rhombohedral AuScS2 (R-3m, #166) by PBEsol (remark: doubtful) => electron band mass 0.38 m₀
orthorhombic Cs2Rb2TeHI (Imm2, #44) by PBEsol+D3(BJ) => electron band mass 0.44 m₀
Cs2SeF2Br2Cl2 (Fmmm) by r2SCAN => electron band mass 0.72 m₀
monoclinic Ba2SnPbO6 (C2/m, #12) by PBEsol => electron band mass 0.47 m₀
rhombohedral Ca2LaNbO6 (R-3, #148) by PBEsol => electron band mass 1.00 m₀
rhombohedral MgB2GeO6 (R-3, #148) by PBEsol => electron band mass 1.07 m₀
NaAlS2 (R-3m) by MS-B86bl => electron band mass 0.43 m₀
rhombohedral MnPtBr6 (R-3, #148) by HISS => electron band mass 1.34 m₀
tetragonal Ag2InBSe4 (I-4, #82) by PBEsol => electron band mass 0.07 m₀
monoclinic Li3AgSi2O6 (P2_1, #4) by PBEsol => electron band mass 0.56 m₀
cubic LiTaOsGe (F-43m, #216) by WC => electron band mass 0.36 m₀
Ca2SeH2 (I4/mmm) by r2SCAN => electron band mass 0.50 m₀